{"compound": "tetragonal Sr2RuRhSi2", "space_group": "P-4m2, No. 115", "method": "r2SCAN meta-GGA", "remark": "doubtful: it relaxed to a cell whose proportions differ from the given one's by over 8%", "formation energy [eV/atom]": -0.76}
{"compound": "cubic ScPtAgZn", "space_group": "F-43m, No. 216", "method": "r2SCAN+rVV10+SOC", "formation energy [eV/atom]": -0.63}
{"compound": "hexagonal La2Cu2GeSn", "space_group": "P-6m2, No. 187", "method": "vdW-DF3-opt1", "remark": "doubtful: it includes the strain energy of another functional's geometry", "formation energy [eV/atom]": -0.63}
{"compound": "Ta2Nb2CN", "space_group": "P3m1", "method": "r2SCAN+rVV10", "formation energy [eV/atom]": -0.83}
{"compound": "monoclinic Co5PtAl8", "space_group": "P2/m, No. 10", "method": "DFT (PBEsol)", "formation energy [eV/atom]": -0.57}
{"compound": "SrPdAuSi2", "space_group": "I-4m2", "method": "DFT (PBEsol)", "formation energy [eV/atom]": -0.67}
{"compound": "tetragonal NpAsS", "space_group": "P4/nmm, No. 129", "method": "DFT (PBEsol)", "formation energy [eV/atom]": -1.06}
{"compound": "Sc2Ir3Ga", "space_group": "P-3m1", "method": "PET-MAD-S 1.6 (machine-learned potential)", "formation energy [eV/atom]": -0.98}
{"compound": "rhombohedral Hf2Ta2V3C7", "space_group": "R3m, No. 160", "method": "HSE06 hybrid DFT", "formation energy [eV/atom]": -0.70}
{"compound": "La2PtSn2", "space_group": "C2/m", "method": "r2SCAN meta-GGA", "formation energy [eV/atom]": -1.05}
{"compound": "tetragonal TaNi4Al5", "space_group": "P4/mmm, No. 123", "method": "DFT (PBEsol)", "formation energy [eV/atom]": -0.59}
{"compound": "SrFeO6I", "space_group": "P312", "method": "BLYP", "remark": "not the ground state; doubtful: it includes the strain energy of another functional's geometry", "formation energy [eV/atom]": -1.04}
{"compound": "BaPt2AsSb", "space_group": "P21/m", "method": "HSE06 hybrid DFT", "remark": "doubtful: it includes the strain energy of another functional's geometry", "formation energy [eV/atom]": -0.96}
{"compound": "monoclinic Pb2Sn2SeTe3", "space_group": "C2/m, No. 12", "method": "optB86b-vdW", "remark": "doubtful: it includes the strain energy of another functional's geometry", "formation energy [eV/atom]": -0.39}
{"compound": "orthorhombic Ni3AuIn8", "space_group": "Ibam, No. 72", "method": "SevenNet-l3i5 (machine-learned potential)", "formation energy [eV/atom]": -0.15}
{"compound": "monoclinic CaC2N2S2", "space_group": "C2/c, No. 15", "method": "DFT-LDA", "remark": "doubtful: it includes the strain energy of another functional's geometry", "formation energy [eV/atom]": -0.50}
{"compound": "monoclinic ZrV2Te6", "space_group": "C2/m, No. 12", "system": "freestanding sheet, 1L", "method": "r2SCAN+D3(BJ)", "formation energy [eV/atom]": -0.51}
{"compound": "monoclinic Ga4Se3S", "space_group": "Cm, No. 8", "method": "DFT-LDA", "formation energy [eV/atom]": -0.61}
{"compound": "triclinic Sc8Te7Se5", "space_group": "P1, No. 1", "method": "DFT (PBEsol)", "formation energy [eV/atom]": -1.42}
{"compound": "cubic Ti6Sn2O", "space_group": "Fm-3m, No. 225", "method": "DFT (PBEsol)", "formation energy [eV/atom]": -0.89}
{"compound": "In3SbTe2", "space_group": "Immm", "method": "HSE06 hybrid DFT", "remark": "doubtful: it includes the strain energy of another functional's geometry", "formation energy [eV/atom]": -0.27}
{"compound": "orthorhombic Ba3Au3In6Si2Ge", "space_group": "Fmm2, No. 42", "method": "r2SCAN meta-GGA", "formation energy [eV/atom]": -0.56}
{"compound": "monoclinic Co3Ni8", "space_group": "C2/m, No. 12", "method": "HSE06 hybrid DFT", "remark": "doubtful: it includes the strain energy of another functional's geometry", "formation energy [eV/atom]": -0.07}
{"compound": "Ca4Bi4O8IBr3", "space_group": "Cm", "method": "r2SCAN meta-GGA", "remark": "doubtful: it includes the strain energy of another functional's geometry", "formation energy [eV/atom]": -2.11}